Simulation summary

ωB97M-V//ωB97X-D3(BJ) predicts that the gas-phase dissociation MoCl4(NEt2)⁺ → MoCl4 + NEt2⁺ (rearranged) (remark: not checked against measurements; far from the other functionals; the ion is at best metastable) has a ΔE_diss(0 K) of -1.58 eV. ωB97M-V//ωB97X-D3(BJ) predicts that gas-phase elimination of atomic fluorine from RuF2(CO)2⁺ yielding RuF(CO)2⁺ (remark: not checked against measurements; a ground state's spin is unsure) has a ΔE_diss(0 K) of 3.37 eV. ωB97M-V//ωB97X-D3(BJ) predicts that formation of the Cl⁺ fragment ion from gaseous GaCl(PH3)⁺ by neutral loss of Ga(PH3) (remark: not checked against measurements) has a ΔE_diss(0 K) of 9.35 eV. ωB97M-V//ωB97X-D3(BJ) gives the gas-phase dissociation BHEt⁻ → BH⁻ + C2H5 (remark: not checked against measurements; a ground state's spin is unsure) a ΔE_diss(0 K) of 3.45 eV. ωB97M-V//ωB97X-D3(BJ) predicts that the gas-phase dissociation IrCl(PF3)2⁻ → IrCl(PF3) + PF3⁻ (remark: not checked against measurements; includes a large, rough spin-orbit shift) has a ΔE_diss(0 K) of 5.10 eV. ωB97M-V//ωB97X-D3(BJ) gives the gas-phase dissociation SnCl(NMe2)⁺ → SnCl⁺ + NMe2 (remark: not checked against measurements; a structure keeps a stray imaginary mode) a ΔE_diss(0 K) of 2.03 eV. ωB97M-V//ωB97X-D3(BJ) gives the gas-phase dissociation AlH2(hmds)⁻ → AlH2⁻ + hmds (hmds: bis(trimethylsilyl)amido) (remark: not checked against measurements) a ΔE_diss(0 K) of 3.95 eV. ωB97M-V//ωB97X-D3(BJ) gives the gas-phase dissociation AlH3(C2H4)⁺ (rearranged) → AlH3 + C2H4⁺ (remark: not checked against measurements) a ΔE_diss(0 K) of 3.02 eV. ωB97M-V//ωB97X-D3(BJ) gives gas-phase elimination of atomic bromine from TaCl3Br⁺ yielding TaCl3⁺ (remark: not checked against measurements) a ΔE_diss(0 K) of 4.01 eV. ωB97M-V//ωB97X-D3(BJ) gives gas-phase fragmentation of the ZnHF⁻ anion to F⁻ and neutral ZnH (remark: not checked against measurements) a ΔE_diss(0 K) of 2.18 eV. ωB97M-V//ωB97X-D3(BJ) gives the Ca(OH) + OH⁺ product channel in the gas-phase dissociation of Ca(OH)2⁺ (remark: not checked against measurements) a ΔE_diss(0 K) of 8.77 eV. ωB97M-V//ωB97X-D3(BJ) gives the gas-phase dissociation GeH2Me⁺ → GeH2⁺ (as loosely held pieces) + CH3 (remark: not checked against measurements) a ΔE_diss(0 K) of 3.60 eV.